Simulation summary

According to r2SCAN meta-GGA, TmPt3Si2 (C2/m) has a shear modulus of 64 GPa and a Young's modulus of 171 GPa.
According to r2SCAN meta-GGA, Re3Fe13 (Amm2) has a shear modulus of 97 GPa and a Young's modulus of 254 GPa.
According to r²SCAN+rVV10, K2BaTa2O7 (I4/mmm) has a shear modulus of 60 GPa and a Young's modulus of 154 GPa.
At the r²SCAN+rVV10 level, ZrMoAl6 (P4/mmm) shows a shear modulus of 100 GPa and a Young's modulus of 239 GPa.
At the r²SCAN+U level, Lu16Cu15CrO48 (P1) shows a shear modulus of 71 GPa and a Young's modulus of 185 GPa.
According to r2SCAN meta-GGA, BiGaO4 (Cmmm) has a shear modulus of 83 GPa and a Young's modulus of 215 GPa.
At the r2SCAN meta-GGA level, TaPd15Se32 (P1) shows a shear modulus of 19 GPa and a Young's modulus of 50 GPa.
According to r2SCAN meta-GGA, AgCr3O8 (C2/m) has a shear modulus of 29 GPa and a Young's modulus of 75 GPa.
Measurements on Bi2O3 (β (tetragonal)) find a Young's modulus of 90 GPa (490 nm film on fused quartz, (021) oriented, nanoindentation). According to r2SCAN meta-GGA, ε-Bi2O3 has a shear modulus of 25 GPa and a Young's modulus of 59 GPa.
According to r²SCAN+rVV10, ordered W0.625Mo0.375 (P4/mmm) has a shear modulus of 151 GPa and a Young's modulus of 390 GPa.
According to r2SCAN meta-GGA, Zr2CdIn3 (Cmmm) has a shear modulus of 53 GPa and a Young's modulus of 133 GPa.
At the r2SCAN meta-GGA level, L12 YAl3 shows a shear modulus of 71 GPa and a Young's modulus of 166 GPa.